First-principles data

1. tetragonal Pb₂SnHfBa₄O₁₂ in I4/mmm, No. 139: MACE-MPA-0+D3(BJ) (machine-learned potential) volume 15.3 Å³ per atom
2. trigonal Sn₂CuAu(101̄0) surface in P3̄m1, No. 164, 11.2 Å film: PBE work function 4.30 eV
3. TiO₂, thin film exposing the (001) face, about 9 Å thick, with Se for the outermost O: PBE electron affinity 4.97 eV
4. gamma''-NbNi₃(100) surface, 3.6 Å film: PBE work function 4.52 eV